crystal	system	functional	remark	trap energy E_T − E_V for the +2/+1 transition, with respect to the a-InGaZnO4 valence band [eV]
Ga interstitial near the interface of noncrystalline SiO2 on noncrystalline InGaZnO4 (model 2)	0.9 Å deep in a-InGaZnO4 from interface 2, 5 O bonded in charge state +3, 3 O + 1 Si bonded in charge state +1	r²SCAN	one site in one model; a metastable level in HSE06; the glass itself may hold the carrier; includes a wider rearrangement of the stack; not converged with the cell's size; its depth differs with its charge; the same calculation in HSE06 missed its lab check	0.16